Computed values

At the r2SCAN+rVV10 level, Ag2O5Te2 (No. 46) shows an electron effective mass of 0.67 mₑ.
At the r2SCAN+rVV10 level, phosphammite (H9N2O4P) shows an electron effective mass of 0.52 mₑ.